Calculations on SnHgS2 (P-3m1) with PBEsol yield a formation energy of -0.28 eV atom⁻¹.

With PBEsol, we obtain for Ga5PAs2Sb2 (Imm2) (fixed In5PAs2Sb2 cell) a calculated band gap of 0.00 eV.

Calculations on Mg2Sc2Au4B (I4/mmm) with HSE06 yield an average volume per atom of 17.8 Å3/atom.

Calculations on KCaBr3 (R-3) with MS-PBEl yield a calculated band gap of 5.51 eV.

With PBEsol, we obtain for Y2NS (R3m) an average volume per atom of 17.4 Å3/atom.

Calculations on Sr2AuN (R3m) with HSE06 yield a calculated min. direct gap of 1.448 eV.

Calculations on Ga3Al2BAs6 (P3m1) with r2SCAN yield an effective mass of electrons of 0.09 mₑ.

Calculations on Cd3Pt4Cu (I4/mmm) with PBEsol yield a formation energy of -0.26 eV atom⁻¹.

With r2SCAN, we obtain for In4NSb2As (Pm) a DOS near E_F (about ±0.4 eV) of 0.111 states/eV per atom, an ω_max(Γ) of the simulation cell of 479.0 cm-1 and an enthalpy of mixing ΔH_mix from the Pmm2 end members In4NSb3 and In4NAs3 of 0.871 meV per atom.

Calculations on LaMgNi2Ga2 (P-3m1) (P = 9 GPa) with HSEsol yield a calculated band gap of 0.00 eV.

With r²SCAN+rVV10, we obtain for Ag2Cu2TiTe4 (I-42m) (-1.5% (001) biaxial strain) an average volume per atom of 25.7 Å3/atom.

With r²SCAN+SOC, we obtain for SrSb3 (C2/m) (remark: doubtful: it includes the strain energy of another functional's geometry) a formation energy of -0.54 eV atom⁻¹.

With r²SCAN+D3(BJ)-ATM, we obtain for Sc3VO4Br4 (Fmm2) a highest spin moment of any atom of 1.644 μB.

With sX-LDA, we obtain for Na2LiN9 (C2/m) a calculated band gap of 4.72 eV.

With GFN1-xTB (tight binding), we obtain for InGa6P5As2 (R3m) an average volume per atom of 23.1 Å3/atom.

With PBEsol, we obtain for WIrCu (P4/nmm) a DOS near E_F (about ±0.2 eV) of 0.678 states/eV per atom, an arithmetic mean of the Voigt and Reuss shear moduli of 107.3 GPa, a VRH Young's modulus of 283.5 GPa, an elastic tensor component C11 of 483.6 GPa, an elastic tensor component C12 of 133.3 GPa and an elastic tensor component C13 of 215.8 GPa.

With r2SCAN, we obtain for Mg2RhAl3 (R-3m) a basal-plane ρ_e-ph at 300 K of 14.20 micro-ohm cm, an e-ph resistivity at 300 K (I ∥ c) of 12.21 micro-ohm cm, a total EPC strength λ of 0.321 and an electron mean free path at 300 K of 12.83 nm.

With Stillinger-Weber (force field), we obtain for Hg3ZnSTe3 (R3m) (+2.4% (11-20) biaxial strain) (remark: without LO-TO splitting) a top zone-centre optical mode of 371 cm-1.

With LDA (VWN), we obtain for YAu5As (P4/mmm) a DOS near E_F (about ±0.2 eV) of 0.428 states/eV per atom.

Calculations on Sr2HfSe4 (I4/mmm) with HSE06 yield a formation energy of -1.80 eV atom⁻¹.

With r2SCAN, we obtain for ordered Sc0.875In0.125N (P4/mmm) a harmonic average of the effective mass of holes over crystal directions of 0.386 mₑ.

Calculations on Hf2Si (I4/mcm) with HSE12s (remark: without LO-TO splitting) yield a top zone-centre optical mode of 349 cm-1.

With SevenNet-l3i5+D3(BJ) (machine-learned potential), we obtain for BeZnSeTe (R3m) an average volume per atom of 22.5 Å3/atom.

Calculations on ordered Zr0.5Ti0.5As (P-6m2) with HSE06 yield a calculated band gap of 0.00 eV.

With RS-DDH, we obtain for K2MgGeSe4 (I-42m) a calculated band gap of 3.44 eV.

With r2SCAN, we obtain for BaPd2Au4 (I4/mmm) an intrinsic resistivity at 300 K of 20.8 micro-ohm cm.

With r2SCAN, we obtain for Cd4HgTe5 (R3m) a lowest zone-center optical phonon frequency (negative if imaginary) of 18.02 cm-1.

With PBEsol, we obtain for Sc2ZnSb (Amm2) (remark: without LO-TO splitting) a top zone-centre optical mode of 238 cm-1.

Calculations on CdAs2 (I4122) (-4.5% (110) biaxial strain, out-of-plane dimension fixed) with PET-OMat-S (machine-learned potential) yield a total energy per atom referenced to zero strain of 34.85 meV per atom and a direction-averaged in-plane stress σ_ip (positive for tension) of -5.258 GPa.

With WC, we obtain for Ti6PdSb (Pm-3) a calculated band gap of 0.00 eV.

Calculations on MoMn2Al (Fm-3m) with AM05 yield a lowest zone-center optical phonon frequency (negative if imaginary) of 199.0 cm-1.

Calculations on ZrPt2Cu (I4/mmm) (fixed TiPt2Cu cell) with r2SCAN yield a basal-plane ρ_e-ph at 300 K of 11.43 micro-ohm cm, an e-ph resistivity at 300 K (I ∥ c) of 4.315 micro-ohm cm, a total EPC strength λ of 0.159 and an electron mean free path at 300 K of 18.00 nm.